First-principles data

Calculations on a single Co adatom on one layer of pseudomorphic Cu on Ir(111) with r2SCAN+rVV10 (remark: the added element's arrangement is assumed) yield an adatom–Cu bond length (shortest) at the most stable site of 2.35 angstrom, an adsorption height at the most stable site, measured from the clean surface's topmost atom of 1.66 angstrom, a Bader charge at the most stable site of 0.17 e, an unsigned Hirshfeld spin moment of the adatom in its ground-state adsorption site of 2.13 μ_B and a hcp versus fcc hollow energy difference, hcp minus fcc of 0.027 eV.
Calculations on a lone W atom adsorbed on Cu(110) with both in-plane lattice constants expanded by 1.5% with r2SCAN+rVV10 (remark: functionals disagree on its spin) yield a closest Cu separation at the diffusion saddle point (lowest-barrier hop) of 2.44 angstrom, an adatom z coordinate at the saddle point of the easiest hop, with the clean surface's topmost atom at z = 0 of 0.99 angstrom, a QTAIM (Bader) charge at the saddle point of the lowest-barrier hop of 0.31 e and a magnitude of the Hirshfeld atomic spin population N↑ − N↓ of the adatom at the easiest hop's saddle point of 2.57 μ_B.